First-principles data

Si$_{2}$N$_{2}$O (amorphous), reaction Si-N + HCl → Si-Cl + H-N of one molecule with one Si-N bond, for one 1.87 Å bond chosen to give a low-energy product, with 1 O plus 3 N around the Si under attack and 3 Si around the leaving N, at 89° and 153° to the bond; rev-vdW-DF2 on r2SCAN+rVV10 geometries (remark: barely checked against measurements; a learned potential made the glass; probably about 0.2 eV too low, to judge by coupled cluster on molecules); reaction barrier measured from the free molecule and the empty glass 1.48 eV; barrier height from the molecule's lowest-energy configuration adjacent to the bond 1.26 eV
bare hexagonal La2O3(0001), ordered monolayer of the carboxylic acid C7H6O2 (R-COOH → RCOO* + H*, R = phenyl, H* on a surface anion), 3.74 molecules per nm², 2 per cell; rev-vdW-DF2 (remark: this kind of calculation missed its lab check; such tilts were far too large; includes a rearrangement of the surface); average cant angle of the tails, measured from the surface normal 29 °
Ti2CN (I41/amd), interstitial Mg, an ordered alloy; optB86b-vdW on r2SCAN geometries (remark: not checked against measurements); E$_{sol}$(Mg) vs. bulk Mg 8.67 eV
gas-phase dissociative electron attachment e⁻ + CrCp(OH) → Cr(OH)⁻ + Cp; PBE0-D3(BJ)//ωB97X-D3(BJ) (remark: not checked against measurements); thermodynamic threshold energy at 0 K 2.61 eV
the reaction Al(CH3CH(CH2)CH3)(Me-amd)* → Al(Me-amd)* + CH3CH(CH2)CH3* on Al/Cu-terminated η2-CuAl(001) (axes b < c < a), Me-amd: N,N'-dimethylacetamidinate; harmonic transition-state theory on RPBE//rev-vdW-DF2 (remark: a much lower path may exist); lg(k$_{fwd}$/s⁻¹) at 200 °C 6.0; lg(k$_{fwd}$/s⁻¹) at 300 °C 7.3; lg(k$_{fwd}$/s⁻¹) at 400 °C 8.3; log10(k$_{rev}$/s⁻¹) at 300 °C, per site at unit coverages 13.1
[Cd(C$_{2}$H$_{4}$NO$_{2}$)(OH)(H$_{2}$O)$_{4}$] in water, octahedral, singlet, ligand bound by 1 amine N; ligand, in any protonation state: glycinate; B3LYP-D4/C-PCM with no outer waters; largest harmonic vibrational wave number ν̃ 3835 1/cm
2H-aluminum nitride, pair made of Zn substituting for Al and S substituting for N (Zn$_{Al}$–S$_{N}$), charge 0, atom: S with 3 Al at 2.18 to 2.23 Å and 1 Zn at 2.25 Å, part of the defect; PBEsol ΔSCF on r2SCAN geometries (remark: such values missed their lab check, which had only other elements); S 2p binding energy minus that of sulfur substituting for nitrogen in charge state +1 -0.81 eV
reaction Ti(cyclo[CCHCHCHCHCH])(C6H6)* → Ti(C6H6)* + cyclo[CCHCHCHCHCH]* on Si/Ti-terminated C54-TiSi2(131) (axes a < b < c); optB88-vdW//rev-vdW-DF2 (remark: the same calculation in rev-vdW-DF2 missed its lab check); transition-state energy relative to the adsorbed reactant 0.80 eV
amorphous In-Zn mixed oxide with a molar In-to-Zn ratio of 2:1, In atom (bonded to 5 O; to 6 O without the defect; 2.34 Å from the defect) at an O vacancy holding two H (charge +2; as one H on metal and a hydroxyl; the missing O was bonded to 4 In; nearest metals In at 2.1 Å, In at 2.3 Å, In at 2.3 Å, In at 2.7 Å and Zn at 3.7 Å); DFT-r2SCAN (remark: such values missed their lab check, which had only other elements; a learned potential made the glass); ¹¹⁵In C_Q -146 MHz; asymmetry parameter of the nuclear quadrupole interaction 0.82
Si(111):H (1 H per top Si) after H → Br exchange at 0.9 sites/nm², recoil ejection of SiBr from the surface, whole SiBr group kicked along the outward surface normal, 3 Si–Si bonds to the surface, group's Si atom 2.26 Å below the topmost atom, 1.15 nm² cell, 0 K; DFT-r2SCAN (remark: this method missed its lab check on differences between elements' cohesive energies); unrelaxed removal energy of neutral SiBr (all atoms fixed) 6.31 eV
fcc nickel, Ni-vacancy-assisted migration of Ni-site Re, path: the lowest for long-range travel; RPBE; E$_{m}$ 1.65 eV
CH$_{2}$CHCH adsorbed on Si-terminated MnP-type RhSi(011) (axes b < a < c) precovered with 10.1 Si per nm², supercell area of 1.58 nm²; r2SCAN+rVV10//rev-vdW-DF2 (remark: the same calculation in rev-vdW-DF2 missed its lab check on clean surfaces; the search may have missed a lower arrangement of the layer); ΔE$_{form}$ (ref. CH$_{4}$(g) and H$_{2}$(g)) 2.26 eV; change in adsorption energy relative to the clean surface (positive = weaker binding) -0.54 eV
alpha-aluminum oxide, As substituting for Al (As$_{Al}$), net magnetization 0 μB (q = 0), 1 μB (q = -1); DFT-HSE06 (remark: such barriers missed their lab check, and real ones can be far lower); electron capture barrier E$_{b}$ (classical, CCD, initial charge state q = 0) 0.02 eV; Marcus activation energy for electron capture by the defect in charge state 0 0.01 eV
zinc-blende gallium phosphide (#216), H interstitial (H$_{i}$), net spin moment: 0 μB for charge +1, 1 μB for charge 0, metastable defect configuration for charge 0; DFT-r2SCAN (remark: one charge is never the lowest (negative U); this method missed its lab check); ε(+/0) − E$_{v}$ 1.39 eV; donor ionization energy (+/0) 0.45 eV
zinc blende AlN with C on 4.17% of the anion sites and O on 4.17% of the anion sites, fully relaxed Al$_{48}$C$_{2}$N$_{44}$O$_{2}$ supercell; DFT-r2SCAN (remark: not checked against measurements); unit-cell parameter a 4.379 Å
Ni(dmap)2 adsorbed on Ni/Si-terminated NiSi(111), dmap: 1-dimethylamino-2-propoxide; detailed balance with unit sticking on r2SCAN+rVV10//rev-vdW-DF2 (remark: the same calculation in rev-vdW-DF2 missed its lab check on binding energies; some starts fell apart, so it may be short-lived); log10 of the thermal desorption rate constant k$_{des}$ in s⁻¹ at 200 °C -35.9; log10 of the thermal desorption rate constant k$_{des}$ in s⁻¹ at 300 °C -26.6; log10 of the thermal desorption rate constant k$_{des}$ in s⁻¹ at 400 °C -20.1
gaseous SiMeBr, name: bromo(methyl)silicon; G0W0@ωB97X-D3(BJ)//ωB97X-D3(BJ) (remark: not checked against measurements); ionisation energy of occupied level 6, counted from the highest, degenerate levels grouped 22.8 eV; ionisation energy of occupied level 7, counted from the highest, degenerate levels grouped 24.1 eV
amorphous In-Ga mixed oxide with a molar In-to-Ga ratio of 2:1, O atom (of a hydroxyl; neighbours In at 2.23 Å (which has 6 O), In at 2.26 Å (5 O); H at 0.971 Å; 0.97 Å from the defect) at interstitial H (charge +1; as a hydroxyl; nearest metals In at 2.6 Å, In at 2.6 Å, In at 2.8 Å, Ga at 2.8 Å and Ga at 3.0 Å); HSE06 ΔSCF on r2SCAN geometries (remark: a learned potential made the glass; without the cell's charged background, about 0.2 eV higher per unit of positive charge); O 1s core-level shift (CLS) from the mean O binding energy in the pristine film 1.24 eV
amorphous In-Ga-Zn oxide (In:Ga:Zn = 2:3:1), In atom (bonded to 4 O at 2.04 to 2.17 Å), defect-free, quenched sample 3; r2SCAN with semicore states (remark: such values missed their lab check, which had only other elements; a learned potential made the glass); ¹¹⁵In C_Q -405 MHz
Cl diffusion along the coincidence interface of Rh(111) with TiN(001), 16:11 coincidence cell, rotation angle 4.3°, TiN strained by 2.4% and -0.8%; RPBE (remark: the same calculation in r2SCAN missed its lab check; an idealized interface); E$_{m}$ of the Cl–vacancy complex on Rh sites, ∥ [$\bar{1}$01] 1.82 eV; E$_{m}$ of the Cl–vacancy complex on Rh sites, ∥ [1$\bar{2}$1] 1.82 eV
amorphous In-Ga mixed oxide with a molar In-to-Ga ratio of 1:1, O atom (bonded to 2 In and 1 Ga; 2.41 Å from the defect) at interstitial H (charge -1; as H on metal; nearest metals Ga at 1.6 Å, In at 2.0 Å, Ga at 2.7 Å, In at 2.7 Å and Ga at 3.3 Å); HSE06 on r2SCAN geometries (remark: such values missed their lab check; a learned potential made the glass; usually not the lowest form at this charge); ¹⁷O quadrupole coupling constant (C_Q) 3.91 MHz
NH$_{2}$/NH-terminated β-Si$_{3}$N$_{4}$(0001) (6.0 and 6.0 nm⁻², respectively), reaction N-H* + GeH4 → N-GeH3* + H2 (first ligand exchange), cell area 1.50 nm²; r2SCAN+rVV10; Ge–N interatomic distance for the new bond in the product structure 1.83 Å
gaseous ZnEt(NEtMe), name: ethyl(ethylmethylamido)zinc; binary-encounter-Bethe (BEB) theory on G0W0 levels//ωB97X-D3(BJ) (remark: not checked against measurements); total EI cross section (50 eV) 19.1 Å²; total EI cross section (70 eV) 20.4 Å²; total EI cross section (100 eV) 20.1 Å²; total EI cross section (200 eV) 16.5 Å²; total EI cross section (500 eV) 10.1 Å²; total EI cross section (1000 eV) 6.29 Å²
wurtzite gallium nitride (#186), pair made of Si substituting for Ga and Mg substituting for Ga (Si$_{Ga}$–Mg$_{Ga}$), charge 0, C1 symmetry, local vibrational mode: the 9th highest of 9, in a phonon gap; DFT-r2SCAN (remark: its lab check passed, but had no case like this); isotopic shift Δν in the harmonic approximation (³⁰Si relative to ²⁸Si at the Si atom of the defect) -5.7 1/cm; ν$_{harm}$(¹⁵N) − ν$_{harm}$(¹⁴N) for substitution of one N at a distance of 1.79 Å from the defect Si -1.8 1/cm
Se-doped β-Ga$_{2}$O$_{3}$ (C2/m, 4.17% of Ga sites substituted, 1.6×10²¹ cm⁻³), periodic supercell, dopant charge state q = 0, site next to 4 O, undoped r2SCAN cell parameters, site point group m, SOC not included; TASK on r2SCAN geometries (remark: not checked against measurements; another form is close in energy, and other methods may prefer it); shift of the lowest majority-spin VBM-derived level upon doping -0.081 eV; spectral weight of the lowest majority-spin VBM-derived level 10 %; energy shift on doping of the second-lowest component of the split valence band maximum in the majority-spin channel 0.028 eV; share of the valence-band-edge spectral weight in its second-lowest split component (majority spin) 73 %
the reaction SiH3CH3* → SiH2CH3* + H* on Si-terminated IrSi(011) (axes b < a < c) precovered with 7.6 Si per nm², 1.57 nm² cell; rev-vdW-DF2 (remark: this method missed its lab check on clean surfaces' barriers; the clean surface's value is doubtful); ΔE$_{a}$,app (covered − clean), with gas-phase reference states 0.18 eV
TiRu (#221), Ge diffusing by the vacancy mechanism, substituting for Ti, as a complex with a vacant Ti site; PBEsol on r2SCAN geometries (remark: the same calculation in r2SCAN missed its lab check; an upper bound); Q at fixed vacancy concentration 2.74 eV
gas-phase abstraction Ti(CH3CH(CH3)O)4 + H → Ti(CH3CH(CH2)O)(CH3CH(CH3)O)3 + H2; PW6B95-D3(BJ)//ωB97X-D3(BJ) (remark: the same calculation in ωB97M-V missed its lab check on transition metals' reaction enthalpies); heat of reaction ΔH at 298 K -2.8 kJ mol⁻¹
ZrO$_{2}$:Zn (Pca2₁, 3.12% cation-site substitution, 1.56% of O sites vacant for charge balance), (111)-oriented film at 0% epitaxial strain, biaxial, one Zr$_{31}$ZnO$_{63}$ special quasirandom structure, uniform switching through the t-phase; r2SCAN+rVV10 (remark: this method missed its lab check; real films switch at far lower fields); E$_{c}$,int from the path's maximum slope, forward direction 8.5 MV/cm; intrinsic coercive field from max. dE/dP along the path, backward switching 6.8 MV/cm
clean (110) surface of tantalum, surface Ta atom (bonded to 10 Ta, and to 2 Cl of the adsorbate; level with the adsorbate-free surface's top heavy atom) beside reacted WCl5 (split into ClW (on Ta) and 4 × Cl (on Ta)), θ = 0.81 nm⁻²; RPBE ΔSCF on r2SCAN+rVV10 geometries (remark: its lab check passed, but had no case like this; other products may be lower); binding energy of the Ta 4f7/2 photoemission line (zero at the Fermi level, calibrated using one measured line) 22.17 eV; binding energy offset of the tantalum 4f7/2 photoemission peak from the substrate's own peak 0.60 eV
(Sc, Mo) co-doped rutile TiO$_{2}$ with 2 Sc and 1 Mo on Ti sites in 16 formula units, lowest-energy ordering among those sampled, stress-free, SG Fmm2, parent rutile axes labelled so that a ≤ b; DFT (LDA) (remark: not checked against measurements; the rutile cell can't hold a distortion that may lower it; functionals give different space groups; undoped rutile TiO2 comes out much too soft; includes local shifts around the defects); average a-axis polar displacement of titanium atoms 0.001 Å; site-averaged Ti polar displacement δ$_{b}$ 0.001 Å; site-averaged Ti polar displacement δ$_{c}$ 0.000 Å
regular O atom near the interface of SiO2 on 4H-SiC(1-100), 1.2 Å into the amorphous SiO2 from interface 2, total charge +1, reaction: H in a bond of the channel → H on the interface's O; HISS (remark: one path at one site in one model; the bonds that change differ from those named; not checked against measurements); forward activation energy 0.95 eV; backward barrier 2.15 eV; reaction energy -1.20 eV